Calculated properties

1. hydroxylated α-Al2O3(0001), with 15.3 bridging OH per nm², surface O atom (bonded to H and 2 Al, and to Al of the adsorbate; donating 2 H bonds to O; 0.2 Å above the adsorbate-free surface's top heavy atom) beside intact adsorbed Al(iBu)3, coverage 0.73 per nm²: r2SCAN ΔSCF on r2SCAN+rVV10 geometries (remark: its lab check passed, but had no case like this) EB(O 1s) (adsorbate-free surface E_vac = 0, calibrated to one experimental line) 536.27 eV, O 1s relative binding energy (substrate line set to zero) 2.03 eV, O 1s initial-state shift vs. the substrate line 1.69 eV, O 1s XPS shift due to final-state effects, measured from the substrate's own peak 0.34 eV
2. amorphous SiO2 of low density, reaction Si-O + H2 → Si-H + H-O of one molecule with one Si-O bond, at one 1.64 Å bond picked for a low product, with the attacked Si bonded to 4 O, and the leaving O to 2 Si at an angle of 134° to the bond: PBE0-D3(BJ) on r2SCAN+rVV10 geometries (remark: the same calculation in r2SCAN+rVV10 missed its lab check on reaction energies; the glass is a bond-switching model) reaction energy ΔE referenced to the isolated molecule and the bare glass, negative if favorable 0.27 eV
3. monoclinic HfO2 (P21/c), defect pair of Ba substituting for Hf and N substituting for O, charge +2, spin 1/2, on the O site with 3 Hf at a mean 2.08 Å, about C1 symmetry, nucleus: Ba with 9 O at 2.32 to 3.16 Å and 1 N at 2.85 Å, part of the defect, 2.85 Å from the atom with the most spin: DD-PBE0 on HSE06 geometries (remark: the isotropic part lacks core polarization) isotropic ¹³⁷Ba hyperfine coupling a 16.1 MHz, anisotropic ¹³⁷Ba hyperfine parameter b (A∥ = a + 2b) 2.38 MHz
4. Si, defect pair of Al on a lattice site and Al on a lattice site, M_tot = 1 μ_B at q = -1, M_tot = 0 μ_B at q = -2: HISS (remark: the pair isn't bound at some charges; this method missed its lab check) (-1/-2) level relative to the valence band maximum 1.29 eV, (-1/-2) level's depth below the conduction band minimum 0.13 eV
5. Nb2N (P-31m), Os diffusing by the vacancy mechanism, substitutional on the Nb site, paired with a Nb vacancy, chemical potentials limited by the elemental phases or spontaneous vacancy formation, competing compounds neglected: r²SCAN (remark: this method missed its lab check; diffusion in real samples may be far faster) Ea for diffusion, equilibrium cv, Nb-rich 5.46 eV, Ea for diffusion, equilibrium cv, N-rich 3.88 eV
6. gas-phase reaction Hf(CH3O)3Cp + Si(NH2)4 → Hf(CH3O)2(NH2)Cp + Si(NH2)3(OCH3), second reactant: a molecular model of an amino group; surface modeled: silicon nitride: ωB97M-V//ωB97X-D3(BJ) (remark: not checked against measurements) ΔG of reaction at 100 °C and 1 bar 12.6 kJ mol⁻¹, ΔG of reaction at 200 °C and 1 bar 9.7 kJ mol⁻¹, ΔG of reaction at 300 °C and 1 bar 6.8 kJ mol⁻¹, ΔG of reaction at 400 °C and 1 bar 3.8 kJ mol⁻¹
7. amorphous indium gallium zinc oxide with an atomic ratio of In:Ga:Zn = 2:3:1, O atom (bonded to 1 In and 2 Ga; 3.36 Å from the defect) at an O vacancy (charge 0; the missing O was bonded to 1 In and 2 Ga; nearest metals In at 1.3 Å, Ga at 1.8 Å, Ga at 2.4 Å, In at 3.3 Å and Zn at 3.5 Å): r²SCAN (remark: such values missed their lab check; a learned potential made the glass) electric quadrupole coupling constant C_Q of the O-17 nucleus 3.96 MHz, EFG asymmetry parameter η 0.43
8. amorphous Ga-Zn-O with Ga:Zn = 1:1, O atom (bonded to 3 Ga; 3.18 Å from the defect) at an O vacancy (charge 0; the missing O was bonded to 2 Ga and 1 Zn; nearest metals Ga at 1.5 Å, Ga at 1.7 Å, Zn at 2.5 Å, Ga at 3.5 Å and Ga at 3.8 Å): r²SCAN (remark: such values missed their lab check; a learned potential made the glass; the sign means little, as η is near 1) electric quadrupole coupling constant C_Q of the O-17 nucleus 3.46 MHz, EFG asymmetry parameter η 0.97
9. the reaction CH3CH2C(O)CHCCCH* → CH2CH2C(O)CHCCCH* + H* on Ir(100): harmonic transition-state theory on r2SCAN+rVV10//rev-vdW-DF2 (remark: the same calculation in rev-vdW-DF2 missed its lab check on barriers) log10 of the forward rate constant in s⁻¹ at 200 °C 10.0, log10 of the forward rate constant in s⁻¹ at 300 °C 10.4, log10 of the forward rate constant in s⁻¹ at 400 °C 10.7, 300 °C reverse rate constant per site at unit coverages, log10(k/s⁻¹) 5.3
10. GaN(0001) (0.75 ML NH2 and 0.25 ML NH3 filling the Ga top sites) + 1.0 HF adsorbed per nm², cell area 1.05 nm²: r2SCAN+rVV10 (remark: from a provisional projection; the polar slab has an unscreened field) mean H-N ICOHP for added H bonded to 1 N -8.78 eV, mean BO(H–N) by ICOBI, added H bonded to 1 N 0.90
11. reaction Cu(hfac)2(g) + 11 H2O2(g) → Cu(s) + 10 CO2(g) + 6 H2O(g) + 12 HF(g), hfac: hexafluoroacetylacetonate: rev-vdW-DF2 (remark: this method missed its lab check, putting depositions too far uphill) ΔEel for the reaction -38.56 eV, free energy of reaction, ΔGr, at 200 °C and a partial pressure of 1 bar for each gas -50.04 eV, free energy of reaction, ΔGr, at 300 °C and a partial pressure of 1 bar for each gas -52.27 eV, free energy of reaction, ΔGr, at 400 °C and a partial pressure of 1 bar for each gas -54.49 eV
12. amorphous indium gallium zinc oxide with an atomic ratio of In:Ga:Zn = 1:3:6, O atom (bonded to 2 Ga and 1 Zn; 3.23 Å from the defect) at an O vacancy (charge 0; the missing O was bonded to 1 Ga and 3 Zn; nearest metals Zn at 1.5 Å, Ga at 2.2 Å, Zn at 2.4 Å, Zn at 2.6 Å and Ga at 3.1 Å): LAK on r2SCAN geometries (remark: such values missed their lab check; a learned potential made the glass; it may ionize in a larger cell) electric quadrupole coupling constant C_Q of the O-17 nucleus 4.06 MHz
13. ferroelectric Pca2_1 Hf0.5Zr0.5O2(111) film sandwiched between Ru(0001) electrodes under short-circuit conditions, 6 cation planes thick, ordered alloy, hcp Ru strained to fit the film, abrupt single-domain model, polarization counted from cubic fluorite, with Sr in place of all the outermost cations and 1 O removed for each outermost cation at its top interface, polarized away from the top interface, polarity named as it started, at the interface that the polarization points away from: r2SCAN+rVV10 (remark: not checked against measurements; the film didn't stay uniform, so its phase and any polarization are only the starting ones; the film reconstructed here) N_contacts/A for O(film)–Ru(electrode) 8.8 per nm², closest O(film)···Ru(electrode) contact 2.05 Å, average O–Ru contact length (O in the film, Ru in the electrode) 2.14 Å, N_contacts/A for Sr(film)–Ru(electrode) 30.9 per nm², closest Sr(film)···Ru(electrode) contact 3.03 Å, average Sr–Ru contact length (Sr in the film, Ru in the electrode) 3.58 Å
14. Ge(100)-p(2×2) (clean, buckled dimers), intact adsorbed MoOCl4, adsorbate coverage of 0.78 per nm²: r2SCAN on r2SCAN+rVV10 geometries (remark: at best metastable, as a reacted form is lower) adsorption-induced vacuum level shift ΔE_vac (relative to the surface without adsorbate) 0.40 eV
15. hafnon (HfSiO4), Pd interstitial: HSE06 (remark: a lower state may be missing; this method missed its lab check on levels) PL band width W(300 K) for electron capture by the +1 state 0.75 eV
16. Sr-doped m-HfO2 (space group P21/c), 3.12 cat.% Sr, with 1.56% compensating and 1.56% uncompensated vacancies on the O sites, zero pressure, one Hf31SrO62 SQS: r²SCAN (remark: not checked against measurements) direction-averaged clamped-strain static permittivity 17.9, direction-averaged optical permittivity 4.66, lowest principal clamped static permittivity ε^S 14.8, middle principal static relative permittivity at fixed strain 18.7, highest principal static k value at fixed strain 20.0